Calculations on W2MoO9 (Cmmm) with PET-OMAD-S (machine-learned potential) (remark: doubtful: the cell and its end members may not have kept one structure) yield a mixing energy relative to WO3 and MoO3 in the P6/mmm structure of 1.268 meV atom⁻¹.